Calculated properties

| Formula | Case | Theory | Remark | Result |
|---|---|---|---|---|
| amorphous form of InGaZnO$_4$ | Zn atom (bonded to 6 O at 2.02 to 2.36 Å), pristine, quenched model 5 | HSE06 on r²SCAN geometries | such values missed their lab check; a learned potential made the glass | zinc-67 quadrupolar coupling C_Q 16.1 MHz |
| amorphous In-Ga-Zn-O (In:Ga:Zn = 1:3:6) | Zn atom (bonded to 4 O; 3.71 Å from the defect) at an O vacancy holding one H (charge -1; as H on metal; the missing O was bonded to 1 In, 1 Ga and 2 Zn; nearest metals Ga at 1.9 Å, Zn at 2.0 Å, Zn at 2.3 Å, In at 2.9 Å and Zn at 3.5 Å) | r2SCAN | such values missed their lab check; a learned potential made the glass; it may ionize in a larger cell; metals trap two of the electrons, and in HSE06 such forms are almost never as stable as charge +1 | zinc-67 quadrupolar coupling C_Q -14.7 MHz; quadrupole asymmetry parameter η 0.70 |
| non-crystalline Ga-Zn oxide of metal composition Ga:Zn = 1:2 | Zn atom (bonded to 4 O; 3.75 Å from the defect) at an O vacancy holding one H (charge -1; as H on metal; the missing O was bonded to 2 Ga and 2 Zn; nearest metals Ga at 1.8 Å, Zn at 2.6 Å, Zn at 2.8 Å, Zn at 3.3 Å and Zn at 3.4 Å) | r2SCAN | such values missed their lab check; a learned potential made the glass; metals trap two of the electrons, and in HSE06 such forms are almost never as stable as charge +1; includes a lasting rearrangement of the glass | zinc-67 quadrupolar coupling C_Q 18.2 MHz; quadrupole asymmetry parameter η 0.80 |
| non-crystalline In-Zn oxide of metal composition In:Zn = 1:1 | Zn atom (bonded to 4 O; 3.38 Å from the defect) at an O vacancy holding one H (charge +1; as H on metal; the missing O was bonded to 1 In and 3 Zn; nearest metals Zn at 1.9 Å, In at 1.9 Å, Zn at 2.1 Å, Zn at 2.6 Å and Zn at 3.3 Å) | LAK on r²SCAN geometries | such values missed their lab check; a learned potential made the glass | zinc-67 quadrupolar coupling C_Q -9.8 MHz |
| amorphous In-Ga-Zn-O (In:Ga:Zn = 1:1:4) | Zn atom (bonded to 4 O; 3.61 Å from the defect) at interstitial H (charge -1; as H on metal; nearest metals Zn at 1.7 Å, In at 2.0 Å, Zn at 2.4 Å, Zn at 3.1 Å and Ga at 3.3 Å) | LAK on r²SCAN geometries | such values missed their lab check; a learned potential made the glass; usually not the lowest form at this charge; the sign means little, as η is near 1 | zinc-67 quadrupolar coupling C_Q 20.1 MHz |
| amorphous In-Ga-Zn-O (In:Ga:Zn = 1:3:2) | Zn atom (bonded to 3 O; to 5 O without the defect; 2.36 Å from the defect) at an O vacancy holding two H (charge +2; as one H on metal and a hydroxyl; the missing O was bonded to 1 Ga and 3 Zn; nearest metals Ga at 1.7 Å, Zn at 2.1 Å, Zn at 2.2 Å, Zn at 2.7 Å and Ga at 3.0 Å) | HSE06 on r²SCAN geometries | such values missed their lab check; a learned potential made the glass; includes a lasting rearrangement of the glass | zinc-67 quadrupolar coupling C_Q 44.2 MHz |
| amorphous In-Ga-Zn-O (In:Ga:Zn = 2:1:2) | Zn atom (bonded to 4 O; 3.82 Å from the defect) at an O vacancy (charge +2; the missing O was bonded to 1 In and 3 Zn; nearest metals Zn at 1.8 Å, Zn at 2.7 Å, In at 3.1 Å, Zn at 3.5 Å and Ga at 3.6 Å) | HSE06 on r²SCAN geometries | such values missed their lab check; a learned potential made the glass; includes a lasting rearrangement of the glass | zinc-67 quadrupolar coupling C_Q 20.0 MHz |
| amorphous In-Ga-Zn-O (In:Ga:Zn = 2:1:1) | Zn atom (bonded to 4 O at 1.93 to 2.02 Å), pristine, quenched model 5 | HSE06 on r²SCAN geometries | such values missed their lab check; a learned potential made the glass | zinc-67 quadrupolar coupling C_Q -18.6 MHz |
| non-crystalline Ga-Zn oxide of metal composition Ga:Zn = 1:5 | Zn atom (bonded to 4 O; 2.75 Å from the defect) at interstitial H (charge -1; as H on metal; nearest metals Zn at 1.6 Å, Zn at 2.7 Å, Zn at 2.8 Å, Zn at 3.0 Å and Zn at 3.2 Å) | HSE06 on r²SCAN geometries | such values missed their lab check; a learned potential made the glass; usually not the lowest form at this charge; includes a lasting rearrangement of the glass | zinc-67 quadrupolar coupling C_Q -34.3 MHz |
| amorphous In-Ga-Zn-O (In:Ga:Zn = 1:1:2) | Zn atom (bonded to 5 O; to 4 O without the defect; 3.99 Å from the defect) at interstitial H (charge -1; as H on metal; nearest metals Ga at 1.6 Å, Zn at 1.9 Å, Zn at 2.3 Å, In at 3.0 Å and Zn at 3.2 Å) | LAK on r²SCAN geometries | such values missed their lab check; a learned potential made the glass; usually not the lowest form at this charge; includes a lasting rearrangement of the glass | zinc-67 quadrupolar coupling C_Q -26.6 MHz |
| non-crystalline Ga-Zn oxide of metal composition Ga:Zn = 1:1 | Zn atom (bonded to 4 O at 1.96 to 2.10 Å), pristine, quenched model 2 | r²SCAN with semicore states | such values missed their lab check; a learned potential made the glass | zinc-67 quadrupolar coupling C_Q 15.9 MHz |
| non-crystalline In-Zn oxide of metal composition In:Zn = 1:3 | Zn atom (bonded to 4 O; 2.67 Å from the defect) at interstitial H (charge -1; as H on metal; nearest metals In at 2.0 Å, In at 2.1 Å, Zn at 2.4 Å, Zn at 2.6 Å and Zn at 2.7 Å) | HSE06 on r²SCAN geometries | such values missed their lab check; a learned potential made the glass; usually not the lowest form at this charge | zinc-67 quadrupolar coupling C_Q 23.3 MHz |
| amorphous In-Ga-Zn oxide (In:Ga:Zn = 5:1:3) | Zn atom (bonded to 4 O; 2.90 Å from the defect) at an O vacancy (charge +2; the missing O was bonded to 3 In; nearest metals In at 2.3 Å, In at 2.6 Å, In at 2.6 Å, Zn at 2.9 Å and In at 2.9 Å) | HSE06 on r²SCAN geometries | such values missed their lab check; a learned potential made the glass | zinc-67 quadrupolar coupling C_Q 42.0 MHz |
| amorphous In-Ga-Zn oxide (In:Ga:Zn = 5:1:6) | Zn atom (bonded to 4 O at 1.95 to 2.04 Å) (the lower in coupling of 2 such), defect-free, quenched sample 4 | r2SCAN | such values missed their lab check; a learned potential made the glass | zinc-67 quadrupolar coupling C_Q 10.3 MHz; quadrupole asymmetry parameter η 0.26 |